Simulation summary

At the GAM level, Ti substituting for Hf (next to 5 Hf, 4 Rh and 4 Zr) in Hf3ZrRh2 (P4mm) (1 in 12) shows a DOS within ~0.4 eV of E_F of 0.853 states/eV per atom.